[r2SCAN meta-GGA] low-density a-InGaZnO4 (ρ = 5.24 g/cm³), In atom (bonded to 6 O; 3.88 Å from the defect) at interstitial H (charge +1; as a hydroxyl; nearest metals Zn at 2.5 Å, Zn at 2.6 Å, Zn at 2.6 Å, In at 2.7 Å and In at 3.2 Å) (remark: such values missed their lab check, which had only other elements; a learned potential made the glass; includes a lasting rearrangement of the glass): C_Q (e²qQ/h) of ¹¹⁵In = 295 MHz, EFG asymmetry parameter η = 0.54